First-principles data

[r²SCAN] VFeIr6 in P4/mmm: average volume per atom = 14 Å^3/atom
[r²SCAN] yttrium osmium oxide Y6OsO12 in R-3, No. 148: average volume per atom = 13 Å^3/atom
[r²SCAN] Sr-Ag compound Sr3Ag in Cmcm, No. 63: average volume per atom = 43 Å^3/atom
[r²SCAN] Cs2B2S3O13 in P21/c, No. 14: average volume per atom = 15 Å^3/atom
[r²SCAN] Ir2TiSi in Cmcm: average volume per atom = 14 Å^3/atom
[r²SCAN] TaVW6 in Cmmm: average volume per atom = 16 Å^3/atom
[r²SCAN+rVV10] radium lead sulfide Ra3PbS4 in Pmmm, No. 47: average volume per atom = 33 Å^3/atom
[r²SCAN] lithium strontium nickel hydride Li2SrNiH8 in P-3m1, No. 164: average volume per atom = 9 Å^3/atom
[r²SCAN] Sc2MnZnC in P4/mmm: average volume per atom = 16 Å^3/atom
[r²SCAN] Sc-Zr compound ScZr8 in I4/mmm, No. 139: average volume per atom = 23 Å^3/atom
[r²SCAN+U] francium calcium manganese fluoride Fr3CaMn2F9 in P-3m1, No. 164: average volume per atom = 17 Å^3/atom
[r²SCAN] NbTaSi2Sb2 in P4mm, No. 99: average volume per atom = 18 Å^3/atom
[r²SCAN] La-Rh-Ir-Ga compound La2Rh3IrGa4 in P-4m2, No. 115: average volume per atom = 19 Å^3/atom
[r²SCAN+rVV10] Mg(BC4N4)2·6H2O in P-1, No. 2: average volume per atom = 12 Å^3/atom
[r²SCAN] Ni-Al compound NiAl6 in Cmcm, No. 63: average volume per atom = 15 Å^3/atom
[r²SCAN] ScLi2SbSe4 in P2/m, No. 10: average volume per atom = 22 Å^3/atom